Simulation summary

| formula | symmetry | method | calculated band gap [eV] |
|---|---|---|---|
| tetragonal CsRb$_{2}$Au$_{3}$ | No. 123 | hybrid DFT (HSE06) | 0.58 |